α-cristobalite SiO2(101) with 4.9 single silanols per nm², reaction O-P(NMe2)2* + H2O → O-P(NMe2)(OH)* + HNMe2 (co-reactant's ligand exchange; following O-H* + P(NMe2)3 → O-P(NMe2)2* + HNMe2; the grafted P is bonded to one O of the surface), 1.63 nm² cell by HSE06-D3(BJ)//r²SCAN+rVV10 with a CCSD(T) cluster correction (remark: r2SCAN+rVV10 missed its lab check on barriers; a higher saddle may lie on the way; a lower path may exist) => forward barrier from the adsorbed state 1.91 eV, energy of the transition state with respect to the infinitely separated reactants 1.15 eV, reverse activation barrier Ea,r with respect to the adsorbed products 1.86 eV